Computed values

## a shorted capacitor of polar (Pca21) Hf0.5Zr0.5O2 (001) between Mo(110) electrodes, 8 cation planes thick, ordered alloy, bcc Mo strained to fit the film, abrupt single-domain model, polarization counted from cubic fluorite, with 1 O added for each outermost cation at its top interface, polarized away from the top interface, at the interface that the polarization points toward
r2SCAN+rVV10 results
remark: not checked against measurements; the film reconstructed here
vertical distance between the outermost film cations and the electrode's surface plane: 2.58 Å
buckling of the first electrode layer: 0.28 Å
net charge of the nearer electrode half by Bader partitioning, normalised to interface area: 0.42 e/nm²
average Bader charge of the film's outermost O atoms: -1.26 e
furthest extent of the film's oxygen beyond its last cation layer towards the electrode: 1.12 Å

## orthorhombic (Pca2_1) Hf0.5Zr0.5O2(001) ferroelectric capacitor with W(110) electrodes at zero bias, 8 cation planes thick, ordered alloy, at -2% biaxial strain, bcc W strained to fit the film, abrupt single-domain model, polarization counted from cubic fluorite, at the interface that the polarization points toward
r2SCAN+rVV10 results
remark: not checked against measurements
vertical distance between the outermost film cations and the electrode's surface plane: 2.57 Å
buckling of the first electrode layer: 0.32 Å
net charge of the nearer electrode half by Bader partitioning, normalised to interface area: -0.11 e/nm²
average Bader charge of the film's outermost O atoms: -1.26 e
furthest extent of the film's oxygen beyond its last cation layer towards the electrode: 0.90 Å

## (0001)-oriented wurtzite Al0.67Sc0.33N between shorted (111)-oriented platinum electrodes, 10 cation planes thick, ordered alloy with zigzag chains of the rarer cation, fcc Pt strained to fit the film, abrupt single-domain model, at the interface that the polarization points toward
r2SCAN+rVV10 results
remark: not checked against measurements
vertical distance between the outermost film cations and the electrode's surface plane: 2.42 Å
buckling of the first electrode layer: 0.07 Å
net charge of the nearer electrode half by Bader partitioning, normalised to interface area: -5.28 e/nm²
average Bader charge of the film's outermost N atoms: -2.18 e
furthest extent of the film's nitrogen beyond its last cation layer towards the electrode: -0.46 Å

## (001)-oriented SrRuO3/P4mm-BaTiO3/SrRuO3 heterostructure with SrO-terminated electrodes under short-circuit boundary conditions, 17 cation planes thick, ending in TiO2, cubic perovskite SrRuO3 strained to fit the film, abrupt single-domain model, with Zr in place of all the outermost cations at its top interface, polarized toward the top interface, at the interface that the polarization points toward
r2SCAN+rVV10 results
remark: not checked against measurements
vertical distance between the outermost film cations and the electrode's surface plane: 2.12 Å
buckling of the first electrode layer: 0.19 Å
net charge of the nearer electrode half by Bader partitioning, normalised to interface area: -0.28 e/nm²
average Bader charge of the film's outermost O atoms: -1.38 e
furthest extent of the film's oxygen beyond its last cation layer towards the electrode: -0.20 Å

## metal-ferroelectric-metal stack of (001)-oriented P4mm PbTiO3 and Pt(001) electrodes at zero bias, 17 cation planes thick, ending in PbO, fcc Pt strained to fit the film, abrupt single-domain model, with Ca in place of all the outermost cations at its top interface, polarized away from the top interface, at the interface that the polarization points away from
r2SCAN+rVV10 results
remark: not checked against measurements
vertical distance between the outermost film cations and the electrode's surface plane: 2.76 Å
buckling of the first electrode layer: 0.36 Å
net charge of the nearer electrode half by Bader partitioning, normalised to interface area: 0.63 e/nm²
average Bader charge of the film's outermost O atoms: -1.08 e
furthest extent of the film's oxygen beyond its last cation layer towards the electrode: 0.64 Å